{"compound": "Sr2ScSbO6", "space_group": "P21/c, No. 14", "experimental value": "Sr2ScSbO6 (tetragonal): density 5.49 g/cm³", "method": "r²SCAN", "crystallographic density Dx [g/cm3]": 5.58, "energy above the convex hull of competing phases [meV/atom]": -94, "crystal binding energy relative to isolated atoms [eV atom⁻¹]": 5.69}
{"compound": "BaCoF4", "space_group": "Cmc21, No. 36", "experimental value": "density 4.98 g/cm³ (single crystal)", "method": "r²SCAN", "crystallographic density Dx [g/cm3]": 5.08, "energy above the convex hull of competing phases [meV/atom]": 2, "crystal binding energy relative to isolated atoms [eV atom⁻¹]": 4.94}